Simulation summary

| Crystal | Symmetry | System | Method | Result |
|---|---|---|---|---|
| PdCu3 | I4/mmm | (100) surface, d_slab = 3.7 Å | r²SCAN | γ_surf 1.75 J m⁻² |
| Ti5WRu4 | P4/mmm | - | HSE | D(E) averaged from about 0.4 eV below to about 0.4 eV above EF 0.347 states/eV per atom |
| NbTiS2Se2 | C2/m | - | r²SCAN+rVV10 | D(E) averaged from about 0.4 eV below to about 0.4 eV above EF 0.449 states/eV per atom |
| tetragonal Pt3Al | P4/mbm | - | r²SCAN | D(E) averaged from about 0.4 eV below to about 0.4 eV above EF 0.501 states/eV per atom |
| Ca3AuIn3Ge2 | P31m | neutral Au-on-Ge antisite, 27-atom cell | AM05 | D(E) averaged from about 0.4 eV below to about 0.4 eV above EF 0.302 states/eV per atom |
| SrGaAlSe4 | P4/nbm | (101) surface, 12.0 Å film | HSE | ionization potential 6.37 eV |
| TiFeP | P-62m | Se substituting for P (next to 3 Fe and 6 Ti), 1 in 9 | PET-OMat-S (machine-learned potential) | energy of substitution 1.54 eV |
| CrO2 | Pnma | S_O center (site 2 of 2), 6.25% S substitution | r²SCAN | lattice constant a 9.306 Å; cell length b 2.920 Å; unit cell dimension c 4.715 Å; average distance from the impurity site to the 3 nearest atoms 2.329 Å; per-atom volume change ΔV/V0 2.576 % |
| HfCo5 | F-43m | V_Co^{×} center (16-fold site), Co-rich case, periodic cell with 24 atoms | MACE-MPA-0 (machine-learned potential) | E_f 1.58 eV |
| HfSe | I41md | (100) surface, 7.0 Å film | r²SCAN+rVV10 | theoretical band gap Eg 0.00 eV |
| Hf4SbAs2P | P-6m2 | (11-20) surface, d_slab = 5.6 Å | r²SCAN | γ_surf 1.51 J m⁻² |
| AcAt3 | - | (0001) thin film, ca. 12 Å thick | HSE | ionization potential 6.02 eV |
| Ca6Mg2N | Fm-3m | - | r²SCAN | D(E) averaged from about 0.2 eV below to about 0.2 eV above EF 0.796 states/eV per atom |
| Cs2PtH4 | P4_2/mnm | (100) surface, d_slab = 15.2 Å | PET-OMAD-S+D3(BJ) (machine-learned potential) | γ_surf 0.33 J m⁻² |
| AuSnBi | F-43m | (110) surface, d_slab = 12.1 Å | PET-OMAD-S (machine-learned potential) | γ_surf 0.44 J m⁻² |
| ZrRu3C | R-3m | - | SevenNet-l3i5 (machine-learned potential) | mean atomic volume 13.8 Å³/atom |